With r2SCAN, we obtain for orthorhombic YIn4 (space group Imma) an interband ε2 (0.5 eV) of 141, an interband ε2 (0.75 eV) of 114, an interband ε2 (1 eV) of 69, an interband ε2 (1.25 eV) of 50, an interband ε2 (1.5 eV) of 45 and an interband ε2 (2 eV) of 29.
With r2SCAN, we obtain for orthorhombic Fe2IrSi (space group Immm) an absorption of a small sphere in water (400 to 700 nm) of 14 μm²/μm³ and an absorption of a small sphere in water (700 to 1350 nm) of 5.4 μm²/μm³.
Calculations on triclinic Rb2AuSbBr6 (space group P1) with r2SCAN+rVV10 yield a formation energy of -1.08 eV/atom.
Calculations on tetragonal NbPd6Te (space group P4/mmm) with r2SCAN (remark: metallic, and in good metals electrons carry most of the heat) yield a bulk over shear modulus of 3.62, a longitudinal sound speed of 4.40 km/s, a transverse sound speed of 1.98 km/s, a mean sound speed of 2.23 km/s, a Debye temperature of 262 K and a minimum lattice thermal conductivity of 0.73 W/(m K).
Calculations on cubic RhAl2 (space group Fd-3m) with r2SCAN yield a shear modulus of 66.6 GPa, a Young's modulus of 173 GPa, a Poisson ratio of 0.30, a density of 5.84 g/cm³, a hydrostatic bulk modulus of 142 GPa and a universal anisotropy index of 0.09.
Calculations on rhombohedral Y3MgCu4 (space group R-3m) with r2SCAN yield a formation energy of -0.18 eV/atom.
Calculations on LiAt (space group P63mc) with r2SCAN shifted to the HSE06 gap with spin–orbit coupling yield a refractive index at 589 nm (across c) of 2.03 and a refractive index at 589 nm (along c) of 2.04.
Calculations on monoclinic SrCu(SeO3)2 (space group C2/c) with r2SCAN shifted to the HSE06 gap yield a refractive index at 589 nm (at 35° from a) of 1.70, a refractive index at 589 nm (at 35° from c) of 1.87 and a refractive index at 589 nm (along b) of 1.91.
With r2SCAN, we obtain for trigonal YF3 (space group P-3c1) a mean Bader charge (Y) of 2.44 e and a mean Bader charge (F) of -0.81 e.
With r2SCAN with spin–orbit coupling, we obtain for Na3La2(BO3)3 (space group Amm2) a valence spin splitting of 0.00 meV and a conduction spin splitting of 0.00 meV.
With r2SCAN, we obtain for tetragonal In5Pb3 (space group P4/mmm) a states at the Fermi level of 0.51 per eV per atom.
With r2SCAN+rVV10, we obtain for SrH4P2O6 (space group P-1) a bulk over shear modulus of 1.83, a longitudinal sound speed of 4.53 km/s, a transverse sound speed of 2.55 km/s, a mean sound speed of 2.83 km/s, a Debye temperature of 376 K and a minimum lattice thermal conductivity of 1.1 W/(m K).
With r2SCAN, we obtain for CoNiAs (space group P4/nmm) a formation energy of -0.11 eV/atom.
Calculations on monoclinic Ba8Ag2Ge (space group Cm) with r2SCAN yield a net magnetic moment of 0.13 μB/atom.
Calculations on monoclinic Ni5Pt6Al (space group C2/m) with r2SCAN yield a formation energy of -0.32 eV/atom.
With r2SCAN+rVV10, we obtain for Rb2AlBr5 (space group I4mm) a quadrupole coupling size (Al) of 2.44 MHz and a highest NQR line (Al) of 0.731 MHz.
With r2SCAN+rVV10, we obtain for Au2HfTe3 (space group C2/m) a bulk modulus of 50 GPa.
With r2SCAN shifted to the HSE06 gap, we obtain for hexagonal AgCuF3 (space group P63/mmc) an onset of direct absorption at 1 per μm of 2.94 eV, a calculated onset above band gap of 0.11 eV, an onset of direct absorption at 10 per μm of 3.24 eV, a direct absorption at 589 nm of 0.00 per μm and an efficiency of an ideal solar cell 0.5 μm thick by direct absorption of 5.1 %.
With r2SCAN+rVV10, we obtain for AgNiTe4 (space group P2/m) a field gradient Vzz (Ag) of 6.95 ×10²¹ V/m², a field gradient's asymmetry (Ag) of 0.02, a field gradient Vzz (Ni) of -1.22 ×10²¹ V/m², a field gradient's asymmetry (Ni) of 0.08, a quadrupole coupling size (Ni) of 4.79 MHz and a highest NQR line (Ni) of 2.40 MHz.
Calculations on C9H14O5 (space group P21) with r2SCAN+rVV10 yield a mean electron effective mass of 14.00 m_e.
With r2SCAN+rVV10, we obtain for C8H12N2S4 (space group P21/c) an electrons per atom (filled shells, S 3p) of 3.9 and a band centre from the valence band top (filled shells, S 3p) of -2.72 eV.
With r2SCAN, we obtain for monoclinic Sc3CSeF (space group P21/m) a mean Bader basin volume (Sc) of 12.8 Å³, a mean Bader basin volume (C) of 18.2 Å³, a mean Bader basin volume (Se) of 29.1 Å³ and a mean Bader basin volume (F) of 11.7 Å³.
Calculations on tetragonal LaZnIn3 (space group I4mm) with r2SCAN yield a volume of 24.9 Å³/atom.
With r2SCAN+rVV10 shifted to the HSE06 gap, we obtain for monoclinic LiTlAgBr3 (space group P21/m) a refractive index at 589 nm (along b) of 2.12, a refractive index at 589 nm (at 46° from c) of 2.13 and a refractive index at 589 nm (at 30° from a) of 2.18.
With r2SCAN, we obtain for tetragonal ordered WMnFeGa0.5Al0.5 (space group P-4m2) a mean Bader basin volume (W) of 17.3 Å³, a mean Bader basin volume (Mn) of 12.4 Å³, a mean Bader basin volume (Fe) of 12.8 Å³, a mean Bader basin volume (Ga) of 13.1 Å³ and a mean Bader basin volume (Al) of 7.7 Å³.
Calculations on triclinic Ba3Mn3N5 (space group P-1) with r2SCAN yield an elastic constant (C44) of 51.4 GPa, an elastic constant (C55) of 31.9 GPa, an elastic constant (C66) of 29.9 GPa, an elastic constant (C14) of -1.3 GPa, an elastic constant (C15) of 6.4 GPa and an elastic constant (C16) of 9.6 GPa.
With r2SCAN, we obtain for tetragonal VFeRh2 (space group P4/mmm) a field gradient Vzz (V) of 1.04 ×10²¹ V/m², a field gradient's asymmetry (V) of 0.00, a quadrupole coupling size (V) of 1.31 MHz, a highest NQR line (V) of 0.280 MHz, a field gradient Vzz (Fe) of 0.28 ×10²¹ V/m² and a field gradient's asymmetry (Fe) of 0.00.
Calculations on triclinic C20H14ClNO3 (space group P-1) with r2SCAN+rVV10 yield a mean Bader charge (C) of 0.16 e, a mean Bader charge (H) of 0.14 e, a mean Bader charge (O) of -1.20 e, a mean Bader charge (N) of -1.33 e and a mean Bader charge (Cl) of -0.26 e.
With r2SCAN, we obtain for monoclinic Ca3Ce2UN6 (space group C2/m) a plasma frequency of 0.48 eV, a rms Fermi velocity of 0.47 ×10⁵ m/s, a resistivity times mean free path of 107 ×10⁻¹⁶ Ω m², a lowest plasma frequency of 0.42 eV, a highest plasma frequency of 0.52 eV and a resistivity times mean free path along best axis of 95.2 ×10⁻¹⁶ Ω m².
With r2SCAN, we obtain for cubic VFe2Zn (space group Fm-3m) a mean Bader basin volume (V) of 10.9 Å³, a mean Bader basin volume (Fe) of 13.4 Å³ and a mean Bader basin volume (Zn) of 12.9 Å³.
With r2SCAN, we obtain for orthorhombic Ni6Cu5As (space group Immm) a nearest neighbours (Ni–As) of 2.37 Å and a nearest neighbours (Ni–Cu) of 2.38 Å.
With r2SCAN+rVV10 shifted to the HSE06 gap, we obtain for monoclinic Na2HfTe3 (space group C2/m) a refractive index at long wavelengths of 2.87, an electronic permittivity of 8.26, a refractive index at 589 nm of 4.25, a birefringence at long wavelengths of 0.260, a birefringence at 589 nm of 1.065 and an onset of direct absorption at 1 per μm of 1.96 eV.